WC run on tetragonal W5Mo3 (P4/mmm, no. 123) finished: calculated band gap E_g = 0.0 eV
PBEsol run on ScRh4Ga3 (R-3m), (10-10) surface, 6.2 Å film finished: calculated band gap E_g = 0.0 eV
r²SCAN+SOC run on cubic CaAg (Pm-3m, no. 221) finished: calculated band gap E_g = 0.0 eV
PBEsol run on Al5As4P (I-4) finished: calculated band gap E_g = 1.3 eV
HSE06+D3(BJ) run on rhombohedral SbSe2 (R-3m, no. 166), 2D slab, 1 monolayer finished: calculated band gap E_g = 0.0 eV
HSE06 run on Ir4Zn5, slab model of the (110) surface, roughly 11 Å in thickness, corresponding to a {100} face of the cubic parent finished: calculated band gap E_g = 0.0 eV
LDA run on orthorhombic Mg3Zn5S3O2SeTe2 (Pmm2, no. 25) finished: calculated band gap E_g = 0.0 eV
HSE06 run on monoclinic Sc2V3O8(100) slab (C2/m, no. 12), 14.9 Å thick layer finished: calculated band gap E_g = 1.4 eV